Simulation summary

With AM05, we obtain for In on the Pd site (next to 4 Pd, 3 Zn and 4 Zr) in AlZnPd4Zr2 (space group P-3m1) (1 out of 16) (remark: doubtful: it includes the strain energy of another functional's geometry) a substitution energy E_sub of 1.0 eV.
Calculations on Ru on the Fe site in Fe4CaSr3O12 (space group P4/mmm) (1 out of 8) with r²SCAN yield a lattice constant a of 5.433 Å, a unit-cell edge length c of 7.658 Å, an average nearest-neighbor distance at the 6-coordinate dopant site of 1.931 Å and a per-atom volume change ΔV/V0 of 2.371 %.
With PET-OMAD-S (machine-learned potential), we obtain for Cd substituting for Hg in Cu2HgGeSe2Te2 (space group C2) (1 in 4) a substitution energy E_sub of -0.5 eV.
With TASK, we obtain for an atomically thin sheet of WSSe (space group Pmma) (4-layer stack) an electron affinity (EA) of 3.6 eV.
With HSE, we obtain for Zn substituting for Pt (next to 4 Cu and 8 Pt) in Pt6CuSb (space group P4/mmm) (1 in 24) (remark: doubtful: it includes the strain energy of another functional's geometry) a substitution energy E_sub of -1.2 eV.
Calculations on the AgPt8(10-10) surface (space group P-31m) (film thickness 8.3 Å) with rMS-RPBEl yield a work function Φ of 5.2 eV.
With r²SCAN, we obtain for a neutral As-site vacancy (site 2 of 3) in Cu3AgSr2As4 (space group P-4m2) (30 atoms/cell) a DOS within ~0.4 eV of EF of 0.329 states/eV per atom.
With AM05, we obtain for Sn4Fe4Os3RuZr4 (space group P-43m) a DOS within ~0.4 eV of EF of 0.388 states/eV per atom.
With r²SCAN, we obtain for Sc4Te3Se (space group Pm-3m) a formation energy of -1.4 eV per atom.
Calculations on a neutral C vacancy (site 2 of 6) in Ta3MoSi2C6 (space group P3m1) (48-atom cell, from the pure elements) with r²SCAN yield an E_form of 1.1 eV.
With optB88-vdW, we obtain for Se on the S site (next to 3 Cd) in Cd3PbS4 (space group Cm) (1 out of 16) a calculated largest energy gap near the Fermi level of 1.195 eV and a calculated energy separation between the highest filled and lowest empty states of 1.195 eV.
Calculations on ScGaIn2O6 (space group P1) with MACE-MPA-0 (machine-learned potential) yield an average volume per atom of 13 Å^3/atom.
With r²SCAN, we obtain for PdAu2Sn2Sb2 (space group C2/m) a DOS within ~0.2 eV of EF of 0.416 states/eV per atom.
With r²SCAN, we obtain for a neutral Si interstitial in PtIrSi (space group F-43m) (48 atoms/cell) a max. displacement of host atoms of 0.089 Å.
Calculations on a neutral S-site vacancy (site 3 of 7) in SnW3S7Se (space group P3m1) (relative to the pure elements, supercell of 36 atoms) with PET-MAD-S 1.6 (machine-learned potential) (remark: doubtful: it includes the strain energy of another functional's geometry) yield an E_form of -0.8 eV.
With DFT-LDA, we obtain for the IrKF6(11-20) surface (space group R-3m) (film thickness 7.6 Å) a maximum local spin moment of 1.169 Bohr magnetons.
With GGA-PBEsol, we obtain for the GaRhSr(101) surface (space group P4/nmm) (film thickness 7.5 Å) a work function Φ of 3.6 eV.
With r2SCAN+D3(BJ), we obtain for a neutral S-site vacancy in SnZrS2Te2 (space group P-3m1) (24 atoms/cell) a DOS within ~0.4 eV of EF of 0.468 states/eV per atom.
With MACE-MPA-0 (machine-learned potential), we obtain for a neutral Ga-site vacancy in GaAuZr (space group P3m1) (relative to the pure elements, supercell of 54 atoms) an E_form of 2.1 eV.
With HSE12s, we obtain for a neutral Sr vacancy (next to 12 Rh and 4 Sr) in Sr3CaRh8 (space group Cm) (36-atom cell) (remark: doubtful: the average over energy may be far from the value at the Fermi level itself, and can even change the other way) a DOS within ~0.4 eV of EF of 0.559 states/eV per atom.
With r²SCAN, we obtain for Ni on the Zn site in Zn3Mg5 (space group P63/mcm) (1 out of 12) a lattice constant a of 7.907 Å, a unit-cell edge length c of 5.575 Å, an average nearest-neighbor distance at the 11-coordinate dopant site of 2.821 Å and a per-atom volume change ΔV/V0 of -1.361 %.
With r2SCAN-L, we obtain for SnK2SeTe (space group P21/m) an effective mass of electrons of 0.39 mₑ.
With PET-OMat-S (machine-learned potential), we obtain for the TiMgN2(10-10) surface (space group R-3m) (film thickness 4.3 Å) an E_surf of 2.5 J/m^2.
With r²SCAN, we obtain for a thin (010)-oriented layer of AlIn2NiIr2Ti3 (thickness t ≈ 13 Å (ordered-cell indices), Pb substitution at the outermost In sites) a work function Φ of 4.2 eV.
Calculations on a neutral Cl interstitial in LiRbTeCl6 (space group P312) (27 atoms/cell) with r²SCAN (remark: doubtful) yield a maximum local spin moment of 0.612 Bohr magnetons.
Calculations on a neutral Br-site vacancy (site 2 of 2) in TlWOBr4 (space group C2/m) (28 atoms/cell) with BEEF-vdW yield a DOS within ~0.4 eV of EF of 0.596 states/eV per atom.
With rev-vdW-DF2, we obtain for Ge on the Pd site in delta-Al3Pd2 (8.33% Ge-doped) a DOS within ~0.4 eV of EF of 0.212 states/eV per atom.
Calculations on a thin (110)-oriented layer of PtRu3GeSi3 (roughly 11 angstroms thick) with GGA-PBEsol yield a DOS within ~0.2 eV of EF of 0.327 states/eV per atom.
Calculations on Pd7Cr3 (space group C2/m) with vdW-DF2 (remark: not the ground state; doubtful: it includes the strain energy of another functional's geometry) yield a formation energy of 0.1 eV per atom.
With r²SCAN, we obtain for a neutral Br vacancy in Li2HgBr4 (space group P-42m) (28-atom cell) an average outward displacement of the defect's nearest neighbors of 0.249 Å and a max. displacement of host atoms of 0.568 Å.
Calculations on a (010) film of MnPdTe4 (about 8 Å thick ({11-20} on the underlying hexagonal axes)) with HSE yield a maximum local spin moment of 4.126 Bohr magnetons.
Calculations on the CoMoGe(001) surface (space group Pnma) (film thickness 3.5 Å) with r²SCAN (remark: doubtful) yield a DOS within ~0.2 eV of EF of 0.678 states/eV per atom.